DFT results

TASK gives orthorhombic Ba2SeTe(100) surface (Pmmn, No. 59) (t_film = 11.9 Å) a CBM depth below vacuum of 1.12 eV.

r²SCAN+rVV10 predicts that orthorhombic Ba4Ru3O10 (Cmce, No. 64) (remark: doubtful: it includes the strain energy of another functional's geometry) has a formation energy of -2.22 eV atom⁻¹.

r²SCAN predicts that the Zn_Al defect (site 1 of 2) in orthorhombic Al2TiO5 (dialuminium titanium pentaoxide) (Cmc21, No. 36) (substituted fraction x = 1/12) has a lattice parameter along the a axis of 3.631 Å, a b-axis lattice constant of 9.517 Å, a lattice parameter c of 9.529 Å, an avg. dopant–NN distance (6 neighbors) of 2.047 Å and a ΔV_atom/V_atom of 0.976 %.

HSE gives the Bi_Sn defect in hexagonal La5Sn3O (P63/mcm, No. 193) (substituted fraction x = 1/12) a substitution energy of -0.51 eV.

GGA-PBEsol predicts that tetragonal Sr5Mg4Zn (P4/mmm, No. 123) has an average volume per atom of 33.8 Å³/atom.

r²SCAN gives tetragonal Pd8Al(001) surface (I4/mmm, No. 139) (t_film = 3.9 Å) an electronic density of states near the Fermi level (within about 0.2 eV) of 1.239 states/eV per atom.

vdW-DF3-opt1 predicts that the Sb_Te defect (next to 4 Hg) in trigonal HgZnTe2 (P3m1, No. 156) (substituted fraction x = 1/16) (remark: doubtful: it includes the strain energy of another functional's geometry) has a substitution energy of 0.62 eV.

GGA-PBEsol gives monoclinic In7N2P3As2 (Cm, No. 8) a VRH shear modulus G of 32.01 GPa, a Young's modulus E in the Hill approximation of 83.95 GPa, a Poisson's ratio (Voigt–Reuss–Hill average) of 0.311 and an empirically estimated Vickers hardness of 4.834 GPa.

LDA+SOC gives the Y_U defect in hexagonal UReB3 (P63/mmc, No. 194) (substituted fraction x = 1/6) an electronic density of states near the Fermi level (within about 0.4 eV) of 0.538 states/eV per atom.

PET-OMat-S+D3(BJ) (machine-learned potential) predicts that a nanosheet of trigonal Sn4TeS7 (P3m1, No. 156) (N = 2 layers) has a cleavage energy of 0.33 J m⁻².

r²SCAN predicts that a neutral Tl-on-At antisite in TlAt (Fm-3m) (32-atom cell) has a M_tot per cell of 2 Bohr magnetons.

HISS gives the (100) surface of NaAlSe2 (I4/mcm) (15.1 Å film) a CBM depth below vacuum of 3.34 eV.

r²SCAN predicts that the Zn_Ag defect in monoclinic La4Au3Ag (Pm, No. 6) (substituted fraction x = 1/4) has an electronic density of states near the Fermi level (within about 0.4 eV) of 0.859 states/eV per atom.

PBEsol+DMFT predicts that a vanadium-for-aluminum substitution (next to 9 Al and 3 Mn) in γ2-Mn5Al8 (substituted fraction x = 1/16) has a largest long-lived d-shell local moment in the paramagnetic state of 2.403 Bohr magnetons and a largest equal-time local magnetic moment of any d shell of 2.908 Bohr magnetons.

ωB97X predicts that the neutral V_Te defect (site 2 of 2) in monoclinic Te3Se4 (C2/m, No. 12) (35 atoms per supercell) (remark: doubtful) has a calculated largest energy gap near the Fermi level of 3.675 eV and a calculated energy separation between the highest filled and lowest empty states of 3.675 eV.

GGA-PBEsol predicts that hexagonal Y3NiCu2Al3 (P-62m, No. 189) has an average volume per atom of 18.2 Å³/atom.